We ran the study of a defect in DD-RSH-CAM (with r2SCAN+rVV10's lattice and size correction) on interstitial H in Sn2Te5 (C2/m) and found that its DD-RSH-CAM donor transition level below the conduction band minimum is 0.07 eV, its DD-RSH-CAM acceptor ionisation energy of the defect, measured from the valence band edge is 0.30 eV, its depth of the deepest CTL from the closest band edge (DD-RSH-CAM functional) is 0.07 eV and its formation energy of interstitial H⁺ with the Fermi level at the valence band maximum (DD-RSH-CAM, H<sub>2</sub> gas reference) is 1.34 eV.
We ran the study of a defect in DD-RSH-CAM (with r2SCAN+rVV10's lattice and size correction) on Te incorporated on the Si sublattice in silicon(IV) sulfide (SiS<sub>2</sub>) (P2<sub>1</sub>/c, monoclinic) and found that its DD-RSH-CAM donor transition level below the conduction band minimum is 3.64 eV, its DD-RSH-CAM acceptor ionisation energy of the defect, measured from the valence band edge is 3.51 eV and its depth of the deepest CTL from the closest band edge (DD-RSH-CAM functional) is 1.49 eV.
When an interstitial Au atom in 4H-zinc monosulfide is calculated with the study of a defect in DD-RSH-CAM (with r2SCAN's lattice and size correction), the DD-RSH-CAM donor transition level below the conduction band minimum is 0.88 eV, the DD-RSH-CAM acceptor ionisation energy of the defect, measured from the valence band edge is 3.50 eV and the depth of the deepest CTL from the closest band edge (DD-RSH-CAM functional) is 0.88 eV.
We ran the study of a defect in DD-RSH-CAM (with r2SCAN+rVV10's lattice and size correction) on Li incorporated on the Mg sublattice in zincblende magnesium telluride and found that its DD-RSH-CAM donor transition level below the conduction band minimum is 3.27 eV, its DD-RSH-CAM acceptor ionisation energy of the defect, measured from the valence band edge is 0.76 eV and its depth of the deepest CTL from the closest band edge (DD-RSH-CAM functional) is 0.76 eV.
When interstitial Co in delafossite CuAlO2 (R-3m) is calculated with the study of a defect in DD-RSH-CAM (with r2SCAN's lattice and size correction), the DD-RSH-CAM donor transition level below the conduction band minimum is 0.92 eV and the depth of the deepest CTL from the closest band edge (DD-RSH-CAM functional) is 2.06 eV.
We ran the study of a defect in DD-RSH-CAM (in r2SCAN+rVV10's lattice) on interstitial N in BaSn2S3 (P21/m) and found that its DD-RSH-CAM donor transition level below the conduction band minimum is 1.52 eV, its DD-RSH-CAM acceptor ionisation energy of the defect, measured from the valence band edge is 0.48 eV and its depth of the deepest CTL from the closest band edge (DD-RSH-CAM functional) is 0.48 eV.
We ran the study of a defect in DD-RSH-CAM (with r2SCAN's lattice and size correction) on a P self-interstitial in SnZn<sub>2</sub>GeP<sub>4</sub> (I-4, tetragonal) and found that its DD-RSH-CAM donor transition level below the conduction band minimum is 0.83 eV, its DD-RSH-CAM acceptor ionisation energy of the defect, measured from the valence band edge is 1.21 eV and its depth of the deepest CTL from the closest band edge (DD-RSH-CAM functional) is 0.83 eV.
When an interstitial Zn atom in Tl<sub>2</sub>GeTeO<sub>6</sub> (R3, rhombohedral) is calculated with the study of a defect in DD-RSH-CAM (with r2SCAN+rVV10's lattice and size correction), the DD-RSH-CAM donor transition level below the conduction band minimum is 1.76 eV and the depth of the deepest CTL from the closest band edge (DD-RSH-CAM functional) is 1.76 eV.
When an interstitial Fe atom in PdSi<sub>64</sub> (P-43m, cubic) is calculated with the study of a defect in DD-RSH-CAM (with r2SCAN's lattice and size correction), the DD-RSH-CAM donor transition level below the conduction band minimum is 0.03 eV and the depth of the deepest CTL from the closest band edge (DD-RSH-CAM functional) is 0.42 eV.
We ran the study of a defect in DD-RSH-CAM (with r2SCAN's lattice and size correction) on an interstitial Cl atom in 3C-carborundum and found that its DD-RSH-CAM donor transition level below the conduction band minimum is 0.16 eV and its depth of the deepest CTL from the closest band edge (DD-RSH-CAM functional) is 0.16 eV.
We ran a hydrogen-like model (on r2SCAN+rVV10's band mass) on an interstitial Cu atom in ZnCd<sub>2</sub>Se<sub>3</sub> (Imm2, orthorhombic) (remark: a hydrogen-like estimate) and found that its DD-RSH-CAM donor transition level below the conduction band minimum is 0.02 eV and its depth of the deepest CTL from the closest band edge (DD-RSH-CAM functional) is 0.02 eV.
We ran a hydrogen-like model (on r2SCAN+rVV10's band mass) on interstitial In in ε-InSe (P-6m2) (remark: a hydrogen-like estimate) and found that its DD-RSH-CAM donor transition level below the conduction band minimum is 0.02 eV.